Computed values

Ca3Cu2O4Br2 (I4/mmm); r2SCAN+rVV10; mean density of states in a window of roughly ±0.4 eV centred on EF: 0.140 states/eV per atom
HfMg14Ca (P-6m2, No. 187), neutral missing magnesium atom (next to 12 Mg), simulation box of 32 atoms; r2SCAN+SOC; mean density of states in a window of roughly ±0.4 eV centred on EF: 0.527 states/eV per atom
Sc8C4N (R-3m, No. 166), oxygen at the nitrogen position, 1/4 substitution; r2SCAN (remark: doubtful: the average over energy may be far from the value at the Fermi level itself, and can even change the other way); mean density of states in a window of roughly ±0.4 eV centred on EF: 0.500 states/eV per atom
SnNi4U (F-43m, No. 216); PBEsol; mean density of states in a window of roughly ±0.4 eV centred on EF: 1.471 states/eV per atom; near-EF spin polarization: 44.46 %; largest on-site spin moment: 1.018 μ_B